First-principles data

WC run on orthorhombic K3F2Br [Immm, orthorhombic], (100) facet, 6.4 Å film finished: ionization energy = 4.2 eV
WC run on MgZn3O4, (100) film, about 11 Å thick, with Sn for the outermost Zn finished: ionization energy = 4.4 eV
LDA run on PbMn2Br6, I-for-Br substitution (next to 3 Mn) in a sheet, 1 in 18 finished: ionization energy = 6.5 eV
SCAN+rVV10 run on triclinic ZnAs2F12 [P-1, triclinic], sheet, 2 layers finished: ionization energy = 11.3 eV